Calculated properties

SnPbSi2S6 (R3) by PBE (remark: doubtful: it includes the strain energy of another functional's geometry) => mixing enthalpy with respect to R3c PbSiS3 and R3c SnSiS3 0.115 meV/atom